Calculated properties

1. TaWMo2Se8 [Pmm2], I substituting for Se (next to 1 Mo and 2 W), 1 in 16: GFN1-xTB (tight binding) DOS near E_F (about ±0.4 eV) 0.182 states/eV per atom
2. SnNbS4 [P3m1], Cr substituting for Nb, 1 in 4: rev-vdW-DF2 DOS near E_F (about ±0.4 eV) 0.261 states/eV per atom, spin polarization near the Fermi level -3.21 %, total spin moment m_s of the cell 2.743 μ_B, largest atomic spin magnetic moment 2.647 μ_B
3. PdNiSi [Cm], Cu_Si (next to 4 Ni and 5 Pd), substitution level 1/9: PBEsol DOS near E_F (about ±0.4 eV) 0.475 states/eV per atom
4. Fe₃Sn [P6₃/mmc], Pb_Sn, 25% Pb-doped: LDA DOS near E_F (about ±0.4 eV) 0.804 states/eV per atom, spin polarization near the Fermi level -20.90 %, total spin moment m_s of the cell 26.54 μ_B, largest atomic spin magnetic moment 2.251 μ_B
5. MoPI [P63mc]: r²SCAN+rVV10 DOS near E_F (about ±0.4 eV) 0.377 states/eV per atom
6. Hf₂Ti₂NbN₅ [R3m], neutral V_N (site 1 of 5), 40-atom supercell: PBEsol DOS near E_F (about ±0.4 eV) 0.371 states/eV per atom
7. B2 ZrRu [Pm-3m]: PBEsol DOS near E_F (about ±0.4 eV) 0.358 states/eV per atom, direction-averaged Drude plasma frequency 4.921 eV, direction-averaged ρλ 15.95 10⁻¹⁶ Ω m²
8. Ni₆AlSi [P4/mmm]: revTPSS (remark: doubtful) DOS near E_F (about ±0.4 eV) 0.706 states/eV per atom
9. Pt₃TeS₃Se₂ [Cm], neutral V_Se (site 2 of 2), 27-atom supercell: PBE+D3(BJ) DOS near E_F (about ±0.4 eV) 0.295 states/eV per atom
10. ZrTi₂N₃ [P2/m], neutral V_N (site 1 of 4), 24-atom supercell: PBEsol DOS near E_F (about ±0.4 eV) 0.413 states/eV per atom
11. Ba₂TiNbO₆ [P4/mmm], neutral Ti_Ba, 30-atom supercell: PBEsol DOS near E_F (about ±0.4 eV) 0.306 states/eV per atom
12. VNbS₄ [P-6m2], W_Nb, substitution level 1/4: r2SCAN DOS near E_F (about ±0.4 eV) 0.363 states/eV per atom, spin polarization near the Fermi level -2.09 %, total spin moment m_s of the cell 4.138 μ_B, largest atomic spin magnetic moment 0.993 μ_B
13. LiAg₃ [P6₃/mmc], neutral Liᵢ, biaxially strained by +3% in the (0001) plane, cell of 24 atoms: PBEsol (remark: doubtful) DOS near E_F (about ±0.4 eV) 0.244 states/eV per atom
14. ordered FeGe₀.₅Si₀.₅ [P-6m2]: r2SCAN DOS near E_F (about ±0.4 eV) 0.607 states/eV per atom, spin polarization near the Fermi level -10.86 %, largest atomic spin magnetic moment 1.860 μ_B
15. ordered TiMo₀.₅W₀.₅Si₄ [C222]: PBE DOS near E_F (about ±0.4 eV) 0.362 states/eV per atom, alloy formation enthalpy from the F222 parent compounds TiWSi₄ and TiMoSi₄ -0.207 meV/atom
16. ordered Zr₀.₄Ti₀.₆N [C2/m]: r2SCAN DOS near E_F (about ±0.4 eV) 0.405 states/eV per atom